Calculated properties

The (010) face of copper germanium sulphide in Imm2, No. 44 (film 22.1 angstroms in thickness) was studied in SG4, where its work function equals 4.6 eV.
Within HSE06+D3(BJ), an isolated sheet of Zr$_{2}$PS$_{2}$ in R$\bar{3}$m, No. 166 (2 monolayers) is found to have a work function of 5.5 eV.
Within DFT-LDA, the (11$\bar{2}$0) face of barium strontium copper silicide BaSrCu$_{2}$Si$_{2}$ in P$\bar{3}$m1, No. 164 (film 4.1 angstroms in thickness) is found to have a work function of 2.6 eV.
The (11-20) surface of Bi2Sb2Te3 in R-3m (10.9 Å film) was studied in DFT-LDA, where its work function equals 4.6 eV.